Simulation summary

Q: What does PET-OMAD-S (machine-learned potential) give for ordered BaTe0.75S0.25 in Pm-3m?
A: The mixing enthalpy with respect to Fm-3m BaS and Fm-3m BaTe is 58.27 meV/atom.